Simulation summary

| formula | theory | shortest Al–Ru bond length between adsorbate and surface [angstrom] | shortest adsorbate-surface Al-Al bond length [angstrom] | shortest N–Ru bond length between adsorbate and surface [angstrom] | shortest H–Ru bond length between adsorbate and surface [angstrom] | r_max(Al–N), adsorbate-internal bonds [angstrom] | r_max(C–N), adsorbate-internal bonds [angstrom] |
|---|---|---|---|---|---|---|---|
| AlH(N(CH3)2)2 adsorbed on Al/Ru-terminated RuAl(110) | rev-vdW-DF2 | 2.50 | 2.66 | 2.33 | 1.74 | 1.89 | 1.47 |